Computed values

## monoclinic Cs$_{2}$BaSn$_{2}$Te$_{4}$ (C2/m), neutral antisite tin on the tellurium sublattice (7-fold site), 27-atom simulation cell
HSE06 results
computed widest gap near the Fermi level: 0.825 eV
computed gap between filled and empty levels: 0.825 eV
net spin moment of the cell: 2 μB
largest spin moment on one atom: 0.654 μB

## tetragonal SrTaNO$_{2}$ (I4cm), carbon at the nitrogen position, 1/8 substitution
r2SCAN+D3(BJ)-ATM results
computed widest gap near the Fermi level: 0.864 eV
computed gap between filled and empty levels: 0.467 eV
measured: undoped SrTaNO2 (I4/mcm): optical gap = 2.1 eV (powder, diffuse reflectance onset)

## monoclinic YBiCl$_{6}$ (C2), selenium at the chlorine position (site 2 of 3), 1/24 substitution
HSE06+D3(BJ) results
computed widest gap near the Fermi level: 2.564 eV
computed gap between filled and empty levels: 1.934 eV
net spin moment of the cell: 1 μB
largest spin moment on one atom: 0.555 μB

## Na2In2SiS6 (Cc), I substituting for S (site 1 of 6), 1 in 24
LDA results
remark: doubtful: the moment doesn't fit the electron count, so bands are partly filled on this k-mesh
computed widest gap near the Fermi level: 1.587 eV
computed gap between filled and empty levels: 0.000 eV
measured: undoped Na2In2SiS6 (monoclinic, Cc): band gap = 3.27 eV

## tetragonal LiBrF$_{4}$ (I-4), sulfur at the bromine position, doped with 25% sulfur
HSE06 results
computed widest gap near the Fermi level: 3.493 eV
computed gap between filled and empty levels: 3.493 eV
net spin moment of the cell: 1 μB
largest spin moment on one atom: 0.339 μB

## CdSnGeO5 (C2/c)
DD-PBE0 results
computed widest gap near the Fermi level: 4.325 eV
computed gap between filled and empty levels: 4.325 eV

## triclinic Cd$_{2}$HgZnS$_{4}$ (P1), neutral missing cadmium atom (site 2 of 2), 32-atom simulation cell
r2SCAN+rVV10 results
computed widest gap near the Fermi level: 1.207 eV
computed gap between filled and empty levels: 0.000 eV

## monoclinic FeSb$_{4}$ (C2), ruthenium at the iron position, 1/6 substitution
HSE06 results
computed widest gap near the Fermi level: 1.006 eV
computed gap between filled and empty levels: 1.006 eV

## HfSiO4 (I41/amd)
DD-PBE0 results
computed widest gap near the Fermi level: 8.226 eV
computed gap between filled and empty levels: 8.226 eV
measured: HfSiO4 (amorphous): band gap = 6.0 eV

## monoclinic Sr$_{2}$CaPbSe$_{4}$ (P2/m)
GGA-PBEsol results
computed widest gap near the Fermi level: 2.062 eV
computed gap between filled and empty levels: 2.062 eV

## rhombohedral CsInBr$_{3}$ (R-3), cadmium at the indium position (site 1 of 2), 1/6 substitution
HSE06 results
computed widest gap near the Fermi level: 0.446 eV
computed gap between filled and empty levels: 0.000 eV

## SiS, neutral missing silicon atom in a sheet, 48-atom simulation cell
HSE06 results
computed widest gap near the Fermi level: 1.143 eV
computed gap between filled and empty levels: 1.143 eV